Sc2InGaO6 in #146, -2.4% uniaxial deformation along [11-20]; PBEsol; computed smallest direct gap: 3.413 eV
SnSi6Ge7 in R3, -0.8% biaxial strain in the (0001) plane; GFN1-xTB (tight binding); computed smallest direct gap: 0.936 eV
wurtzite magnesium telluride in #186, +1.6% uniaxial deformation along [0001]; GLLB-SC; computed smallest direct gap: 4.324 eV [experiment: unstrained MgTe (β, wurtzite, P63mc): band gap = 3.49 eV (direct)]
YTi2NbO8 in #82, at the lattice parameters of YSi2NbO8; PBE; computed smallest direct gap: 2.624 eV
antimony triiodide, nanosheet, biaxially strained in plane by +1.6%; r2SCAN; computed smallest direct gap: 2.566 eV
Ca2TiSnO6 in #99; GW (G0W0@PBE); computed smallest direct gap: 4.098 eV
MoSSe in #8; HSE06@PBE; computed smallest direct gap: 1.665 eV
willemite-II silicon nitride in #220; r2SCAN; computed smallest direct gap: 4.828 eV [experiment: Si3N4 (c (cubic), Fd-3m): band gap = 4.8 eV]
Mo3S4Se2, nanosheet; HSE06; computed smallest direct gap: 2.071 eV
InGa2YN4 in #111; r2SCAN; computed smallest direct gap: 1.790 eV
LiH in Fm-3m, -0.8% uniaxial strain along [111]; TPSS; computed smallest direct gap: 3.457 eV
Sb4Al2P3As3 in #156; PBEsol0; computed smallest direct gap: 1.271 eV